[DFT (r2SCAN)] Y2Al2Ge2C in I4/mmm: reflectivity for light of wavelength 450 nm = 46 %, reflectivity for light of wavelength 550 nm = 54 %, reflectivity for light of wavelength 633 nm = 54 %, reflectivity for light of wavelength 650 nm = 54 %
[DFT (r2SCAN)] Y2PtGe in P21/m: reflectivity for light of wavelength 450 nm = 41 %, reflectivity for light of wavelength 550 nm = 52 %, reflectivity for light of wavelength 633 nm = 52 %, reflectivity for light of wavelength 650 nm = 52 %
[DFT (r2SCAN)] BaIr in P63/mmc: reflectivity for light of wavelength 450 nm = 48 %, reflectivity for light of wavelength 550 nm = 43 %, reflectivity for light of wavelength 633 nm = 48 %, reflectivity for light of wavelength 650 nm = 48 %
[DFT (r2SCAN)] Ca3ZnGa3Ge2 in P-62m: reflectivity for light of wavelength 450 nm = 60 %, reflectivity for light of wavelength 550 nm = 65 %, reflectivity for light of wavelength 633 nm = 63 %, reflectivity for light of wavelength 650 nm = 62 %
[r2SCAN+rVV10] Sr2RhCu in R3m: reflectivity for light of wavelength 450 nm = 47 %, reflectivity for light of wavelength 550 nm = 45 %, reflectivity for light of wavelength 633 nm = 45 %, reflectivity for light of wavelength 650 nm = 45 %
[DFT (r2SCAN)] IrPtSi2 in Pmc21: reflectivity for light of wavelength 450 nm = 44 %, reflectivity for light of wavelength 550 nm = 42 %, reflectivity for light of wavelength 633 nm = 40 %, reflectivity for light of wavelength 650 nm = 40 %
[DFT (r2SCAN)] YMg5In6 in Immm: reflectivity for light of wavelength 450 nm = 73 %, reflectivity for light of wavelength 550 nm = 71 %, reflectivity for light of wavelength 633 nm = 71 %, reflectivity for light of wavelength 650 nm = 72 %
[DFT (r2SCAN)] MgPd6Au5 in Immm: reflectivity for light of wavelength 450 nm = 53 %, reflectivity for light of wavelength 550 nm = 57 %, reflectivity for light of wavelength 633 nm = 61 %, reflectivity for light of wavelength 650 nm = 62 %
[r2SCAN+rVV10] BaAg2SnAs in I4mm: reflectivity for light of wavelength 450 nm = 43 %, reflectivity for light of wavelength 550 nm = 42 %, reflectivity for light of wavelength 633 nm = 41 %, reflectivity for light of wavelength 650 nm = 41 %
[DFT (r2SCAN)] ScMgAl2 in P4/mmm: reflectivity for light of wavelength 450 nm = 58 %, reflectivity for light of wavelength 550 nm = 59 %, reflectivity for light of wavelength 633 nm = 60 %, reflectivity for light of wavelength 650 nm = 60 %
[DFT (r2SCAN)] Ti3Rh2Ir in P4/mmm: reflectivity for light of wavelength 450 nm = 51 %, reflectivity for light of wavelength 550 nm = 51 %, reflectivity for light of wavelength 633 nm = 54 %, reflectivity for light of wavelength 650 nm = 54 %
[DFT (r2SCAN)] BaSrPd in Imma: reflectivity for light of wavelength 450 nm = 36 %, reflectivity for light of wavelength 550 nm = 49 %, reflectivity for light of wavelength 633 nm = 52 %, reflectivity for light of wavelength 650 nm = 54 %